DFT results

silanol-terminated alpha-cristobalite SiO2 (101) surface, 4.9 OH nm⁻², all single silanols, etch step (*O)2SiF2 + HF(g) → (*O)SiF3 + *OH (HF breaking the Si-O back bond; once the site has reacted with 1 HF), 1.63 nm² cell
functional: rev-vdW-DF2//r²SCAN+rVV10
remark: r2SCAN+rVV10 missed its lab check on barriers; a higher saddle may lie on the way
energy barrier from the adsorbed state: 1.39 eV
ΔETS (relative to the separated reactants): 0.79 eV
transition-state energy relative to the final state, ETS − EFS: 1.01 eV